Simulation summary

## orthorhombic BaI$_2$ (Pnma, orthorhombic), (111)-oriented surface
r2SCAN+rVV10 results
E$_{surf}$: 0.3 J m-2